We ran RPBE on a dhcp palladium(10-10) slab (4.7-Å-thick slab) and found that its D(E) averaged from about 0.2 eV below to about 0.2 eV above E_F is 1.761 states/eV per atom.

We ran r2SCAN+rVV10 on MoSnS2Se2 (Pm) and found that its D(E) averaged from about 0.2 eV below to about 0.2 eV above E_F is 0.290 states/eV per atom.

We ran DFT-r2SCAN on a TaTiSi4(1 1 0) slab (F222) (6.2-Å-thick slab) and found that its D(E) averaged from about 0.2 eV below to about 0.2 eV above E_F is 0.574 states/eV per atom.

When an AlB2-type niobium diboride(10-11) slab (8.3-Å-thick slab) is calculated with DFT-PBEsol, the D(E) averaged from about 0.2 eV below to about 0.2 eV above E_F is 0.251 states/eV per atom.